Calculated properties

TaWS$_3$Te (No. 156), neutral Te-site vacancy (VTe), supercell size: 24 atoms
functional: r2SCAN+rVV10
average outward relaxation of the first-neighbor shell around the defect: -0.090 Å
largest displacement of a host atom: 0.113 Å

MnCoS$_2$(10$\bar{1}$0) (No. 164), d$_{slab}$ = 11.3 Å
functional: PBE
remark: doubtful
D(E) averaged from about 0.2 eV below to about 0.2 eV above E$_F$: 0.614 states/eV per atom
degree of spin polarisation around E$_F$: 19.69 %
highest spin moment of any atom: 2.635 μ_B

MgZnO$_2$(100) (No. 40), d$_{slab}$ = 4.9 Å
functional: PBE
⟨d$_{NN}$⟩: 1.937 Å
geometric slab thickness excluding atomic radii: 3.328 Å
minimum distance between any two atoms: 1.914 Å

β-InGaO$_3$, Sn substituting for Ga (SnGa), 1 out of 6
functional: PBE
lattice parameter a: 13.32 Å
unit-cell parameter b: 3.304 Å
lattice constant c: 6.153 Å
average distance from the dopant site to its 4 nearest neighbors: 2.012 Å
per-atom volume change ΔV/V$_0$: 3.208 %

LaLuY$_2$O$_6$ (No. 156)
functional: SevenNet-0 (machine-learned potential)
volume: 14.2 Å³ per atom

TaNbN2 (P-6m2), (11-20) surface, 5.9 Å film
functional: PBEsol
surface energy per unit area: 2.88 J/m^2

Hf$_3$Sb (No. 194), Bi substituting for Sb (BiSb), 1 out of 6
functional: PBE
substitution energy: 0.88 eV

InPb (No. 119)
functional: PBEsol
volume: 28.7 Å³ per atom